Computed values

| crystal | system | method | remark | ΔE_seg for the lowest-energy segregation site, bulk RuAl substitutional reference (negative = attractive) [eV] |
|---|---|---|---|---|
| substitutional P on the Al site at the Σ3 (112)[1-10] symmetric tilt grain boundary of CsCl-type RuAl | one solute atom per 0.87 nm² | r²SCAN | not checked against measurements; the host has moments that may be an artifact | 0.06 |